Computed values

Within r²SCAN+SOC, a neutral Nb-on-Ti antisite (site 1 of 2) in Nb2Ti3C5 (C2/m) (30-atom cell) is found to have an average DOS within approximately ±0.4 eV of the Fermi level of 0.288 states/eV per atom.

The (100) surface plane of tetragonal WRhNi6 (I4/mmm) (5.5 Å thin film) was studied in SevenNet-l3i5 (machine-learned potential), where its surface energy per unit area equals 2.36 J m-2.

The (11-20) surface plane of trigonal RbGeVCl6 (P312) (9.8 Å thin film) was studied in HSE06, where its electron affinity (EA) equals 5.04 eV.

rhombohedral Zn3TlInSe6 (R3) was studied in PBEsol, where its bulk modulus equals 42 GPa.

Within SCAN, V_Al⁰ (next to 10 Al) in triclinic LaFeAl11 (P-1) (26-atom host supercell, chemical potentials taken from the elemental phases) (remark: doubtful: it includes the strain energy of another functional's geometry) is found to have an E_form of 0.21 eV.

Within mBEEF, rhombohedral Sc2SbS (R3m) is found to have an average DOS within approximately ±0.2 eV of the Fermi level of 0.591 states/eV per atom and an average band velocity magnitude at EF of 3.369 10⁵ m/s.

The (11-20) surface plane of trigonal Ru4RhNi (P3m1) (4.0 Å thin film) was studied in r2SCAN, where its average distance from each atom to its closest neighbor equals 2.431 Å, its film thickness measured between the outermost atomic centers equals 2.496 Å and its shortest interatomic contact equals 2.308 Å.

Within EAM (force field), tetragonal MoCo2Al (P4/mmm) (remark: doubtful: it relaxed to a cell whose proportions differ from the given one's by over 8%) is found to have a lowest optical phonon frequency at Γ (imaginary shown as negative) of 168.9 cm⁻¹.

Within r2SCAN, Sr_In in rhombohedral InGaZnO4 (R3m) (sublattice concentration 1/4) is found to have a ΔE_sub of 0.05 eV.

Within LDA, Sn substituting for In (4-fold site) in In3AlSe6 (Cm) (1 in 12) (remark: doubtful) is found to have a M_tot per cell of 0.325 μB and a maximum local spin moment of 0.062 μB.

Ga2BN3 (Imm2) was studied in HSE12s, where its computed minimum direct energy gap equals 4.289 eV.

Within HSE03, the (100) surface plane of orthorhombic MgCd2SSe2 (Cmc21) (18.9 Å thin film) is found to have an ionization energy of 6.65 eV.

S_Se (next to 1 Mo and 2 Ti) in triclinic TiMo3Se3Te5 (P1) (sublattice concentration 1/6) was studied in rVV10 (remark: doubtful: it relaxed to a cell whose proportions differ from the given one's by over 8%), where its ΔE_sub equals -0.60 eV.

Within PBEsol+DMFT, the (110) surface plane of cubic IrRhZnAl (F-43m) (4.2 Å thin film) is found to have a largest long-lived d-shell local moment in the paramagnetic state of 0.129 μB, a maximum equal-time d-shell moment of 1.115 μB and a quasiparticle mass enhancement 1/Z of 1.099.

Within r2SCAN, the (001) surface plane of monoclinic VGe2O6 (C2/c) (7.8 Å thin film) is found to have an average DOS within approximately ±0.2 eV of the Fermi level of 0.238 states/eV per atom, a spin polarization near the Fermi level of 100 % and a maximum local spin moment of 1.576 μB.

Within PBEsol, V_Si⁰ (site 2 of 8) in monoclinic TiPt4Pd3Si8 (Pm) (32-atom host supercell, chemical potentials taken from the elemental phases) is found to have an E_form of 1.35 eV.